Computed values

- metathesis reaction MoO₂Br₂ + Si₂H₆ → MoH(O)₂Br + SiH₃SiH₂Br in the gas phase: ωB97X-D3(BJ) reaction entropy at 298 K and 1 bar 25.1 J/(mol K), zero-point contribution to the reaction enthalpy 0.1 kJ/mol